## HF2⁻-induced splitting of InF2(H2O)-OIn(OH)2(H2O) (In2O3 model cluster) at its In–O bond under aqueous conditions, microsolvated by 3 extra waters, 1 mol/L etchant, metal binds the entering ligand first
ωB97M-V/SMD//B3LYP-D4 results
remark: this method missed its lab check; includes the metal's uptake of water; the metal may hold too few waters; forms with a further bridge, which can be much lower, were left out
Gibbs free energy of the product complex relative to the separated reactants at 25 °C: -57.5 kJ mol⁻¹

## OH⁻-induced Si–Si cleavage of SiF3-Si(SiH3)3 in water (cluster model for Si), with 3 extra explicit water molecules and 1 M etchant, via an associative route
ωB97M-V/SMD//B3LYP-D4 results
remark: this method missed its lab check
Gibbs free energy of the product complex relative to the separated reactants at 25 °C: -169.5 kJ mol⁻¹

## splitting of GeH3-OH at its Ge-O bond by H3PO4 with water as the solvent, with 3 extra explicit water molecules and 1 M etchant, via an associative route
r²SCAN-D4/SMD//B3LYP-D4 results
remark: this method missed its lab check; a structure keeps a stray imaginary mode
Gibbs free energy of the product complex relative to the separated reactants at 25 °C: -7.0 kJ mol⁻¹

## aqueous-phase hydrolysis of the Si-Ge linkage by water in the Si(GeH3)2F-GeH3 cluster representing SiGe, in neat water with 3 additional explicit waters, associative route
ωB97M-V/C-PCM//B3LYP-D4 results
remark: this method missed its lab check
Gibbs free energy of the product complex relative to the separated reactants at 25 °C: -55.1 kJ mol⁻¹

## breaking of the Si-N bond by OH⁻(aq) in SiN_x modeled as the cluster Si(OH)3-NHSiH3, with 3 extra explicit water molecules and 1 M etchant, via an associative route
r²SCAN-D4/SMD//B3LYP-D4 results
remark: this method missed its lab check
Gibbs free energy of the product complex relative to the separated reactants at 25 °C: -43.3 kJ mol⁻¹